{"formula": "SiO2", "sg": "Pna21", "case": "-3% biaxial strain in the (001) plane", "xc": "vdW-DF2", "total energy per atom referenced to zero strain [meV per atom]": 5.944, "direction-averaged in-plane stress σ_ip (positive for tension) [GPa]": -2.337}
{"formula": "Pb2Zn3P2O2", "sg": "I4/mmm", "case": "-3.6% uniaxial strain along [100]", "xc": "PET-OMat-S+D3(BJ) (machine-learned potential)", "total energy per atom referenced to zero strain [meV per atom]": 7.539, "applied uniaxial stress (σ > 0 for tension) [GPa]": -4.185}
{"formula": "Cu2ZnSnSe4", "sg": "I-42m", "case": "+1.2% biaxial strain in the (001) plane", "xc": "r2SCAN meta-GGA", "total energy per atom referenced to zero strain [meV per atom]": 1.446, "direction-averaged in-plane stress σ_ip (positive for tension) [GPa]": 0.855}
{"formula": "magnesium cadmium zinc oxide MgCdZn2O4", "sg": "Pm", "case": "+1% uniaxial strain along [001]", "xc": "MACE-MPA-0 (machine-learned potential)", "total energy per atom referenced to zero strain [meV per atom]": 0.398, "applied uniaxial stress (σ > 0 for tension) [GPa]": 0.963}
{"formula": "indium gallium nitride InGa3N4", "sg": "P-4m2", "case": "+1.2% biaxial strain in the (001) plane", "xc": "DFT (PBEsol)", "total energy per atom referenced to zero strain [meV per atom]": 2.294, "direction-averaged in-plane stress σ_ip (positive for tension) [GPa]": 2.526}
{"formula": "2H-CuInO2", "sg": "P63/mmc", "case": "+1.2% shear strain between [11-20] and [0001]", "xc": "r2SCAN meta-GGA", "total energy per atom referenced to zero strain [meV per atom]": 0.111, "stress in shear [GPa]": 0.225}
{"formula": "vanadium germanide VGe3", "sg": "Pm-3n", "case": "+1.5% uniaxial strain along [111]", "xc": "CHGNet 0.3.0 (machine-learned potential)", "total energy per atom referenced to zero strain [meV per atom]": -28.12, "applied uniaxial stress (σ > 0 for tension) [GPa]": -7.853}
{"formula": "iron nickel boride Fe3NiB2", "sg": "Fmm2", "case": "+3.6% shear strain between [100] and [010]", "xc": "MACE-MPA-0 (machine-learned potential)", "total energy per atom referenced to zero strain [meV per atom]": 4.202, "stress in shear [GPa]": 4.168}
{"formula": "PbSiGe2", "sg": "P-4m2", "case": "+1.2% uniaxial strain along [100]", "xc": "DFT (PBEsol)", "total energy per atom referenced to zero strain [meV per atom]": 0.852, "applied uniaxial stress (σ > 0 for tension) [GPa]": 0.850}
{"formula": "Na2BaMgP2O8", "sg": "P-3", "case": "-2.25% biaxial strain in the (0001) plane, other dimensions held", "xc": "DFT (PBE)", "total energy per atom referenced to zero strain [meV per atom]": 10.03, "direction-averaged in-plane stress σ_ip (positive for tension) [GPa]": -5.585}
{"formula": "RhCu3Al8 intermetallic", "sg": "C2", "case": "+2.4% biaxial strain in the (001) plane", "xc": "MACE-MPA-0 (machine-learned potential)", "total energy per atom referenced to zero strain [meV per atom]": 8.586, "direction-averaged in-plane stress σ_ip (positive for tension) [GPa]": 3.657}
{"formula": "ScGa2AlO6", "sg": "R3", "case": "-1.5% biaxial strain in the (0001) plane", "xc": "MACE-MPA-0 (machine-learned potential)", "total energy per atom referenced to zero strain [meV per atom]": 6.217, "direction-averaged in-plane stress σ_ip (positive for tension) [GPa]": -6.683}
{"formula": "lithium tantalum niobium oxide Li2TaNbO6", "sg": "R3", "case": "+1.5% biaxial strain in the (0001) plane", "xc": "MACE-MPA-0 (machine-learned potential)", "total energy per atom referenced to zero strain [meV per atom]": 3.162, "direction-averaged in-plane stress σ_ip (positive for tension) [GPa]": 3.002}
{"formula": "B2NP", "sg": "R3m", "case": "-0.8% biaxial strain in the (11-20) plane", "xc": "DFT-LDA", "total energy per atom referenced to zero strain [meV per atom]": 2.092, "direction-averaged in-plane stress σ_ip (positive for tension) [GPa]": -4.989}
{"formula": "scandium indium nitride Sc7InN8", "sg": "C2/m", "case": "+1.5% uniaxial strain along [010]", "xc": "PET-OMAD-S (machine-learned potential)", "total energy per atom referenced to zero strain [meV per atom]": 2.508, "applied uniaxial stress (σ > 0 for tension) [GPa]": 4.596}
{"formula": "Mo4Se5Te3", "sg": "P3m1", "case": "+1.2% biaxial strain in the (0001) plane", "xc": "PBE+D3(BJ)", "total energy per atom referenced to zero strain [meV per atom]": 3.367, "direction-averaged in-plane stress σ_ip (positive for tension) [GPa]": 2.252}
{"formula": "HfCoGa5 intermetallic", "sg": "P4/mmm", "case": "-0.5% biaxial strain in the (001) plane", "xc": "MACE-MPA-0 (machine-learned potential)", "total energy per atom referenced to zero strain [meV per atom]": 0.450, "direction-averaged in-plane stress σ_ip (positive for tension) [GPa]": -0.909}
{"formula": "indium aluminum nitride InAlN2", "sg": "Cm", "case": "+1.2% biaxial strain in the (100) plane", "xc": "PET-OMAD-S (machine-learned potential)", "total energy per atom referenced to zero strain [meV per atom]": 3.662, "direction-averaged in-plane stress σ_ip (positive for tension) [GPa]": 3.751}
{"formula": "Zr2GeSiO8", "sg": "I-4", "case": "-2% biaxial strain in the (001) plane", "xc": "DFT (PBEsol)", "total energy per atom referenced to zero strain [meV per atom]": 12.50, "direction-averaged in-plane stress σ_ip (positive for tension) [GPa]": -10.08}
{"formula": "cadmium manganese telluride CdMnTe2", "sg": "R3m", "case": "-1.5% uniaxial strain along [11-20]", "xc": "SevenNet-0+D3(BJ) (machine-learned potential)", "remark": "not the ground state", "total energy per atom referenced to zero strain [meV per atom]": 0.361, "applied uniaxial stress (σ > 0 for tension) [GPa]": -0.290}
{"formula": "Sn2SSe", "case": "sheet, +1.2% uniaxial strain along a shortest lattice vector", "xc": "PET-OMAD-S (machine-learned potential)", "total energy per atom referenced to zero strain [meV per atom]": 0.480, "uniaxial stress (tension positive) [N/m]": 0.293}
{"formula": "Li2CaGeO4", "sg": "I-42m", "case": "-1.5% biaxial strain in the (001) plane, other dimensions held", "xc": "rigid-ion Morse (force field)", "total energy per atom referenced to zero strain [meV per atom]": 5.361, "direction-averaged in-plane stress σ_ip (positive for tension) [GPa]": -5.446}
{"formula": "tin silicide Sn7Si", "sg": "P3m1", "case": "+1.5% biaxial strain in the (0001) plane", "xc": "DFT-LDA", "total energy per atom referenced to zero strain [meV per atom]": 4.816, "direction-averaged in-plane stress σ_ip (positive for tension) [GPa]": 1.564}
{"formula": "Na3PaF8", "sg": "I4/mmm", "case": "+2.4% uniaxial strain along [001], other dimensions held", "xc": "r2SCAN+rVV10", "total energy per atom referenced to zero strain [meV per atom]": 2.391, "applied uniaxial stress (σ > 0 for tension) [GPa]": 2.399}